First-principles data

formula & system & method & remark & harmonic vibrational frequency [cm-1] \\
\hline
OH-terminated α-cristobalite SiO2(101) with 4.9 single Si-OH groups per nm² & band of the symmetric C-H stretch of CH3 bonded to Hf (one mode per cell) at the reacting site after the step O-H* + Hf(MeCp)2Me(OMe) → O-Hf(MeCp)Me(OMe)* + MeCpH, computational cell 1.6 nm² in area & rev-vdW-DF2 & such values missed their lab check in r2SCAN+rVV10; the product may have lower forms & 2910 \\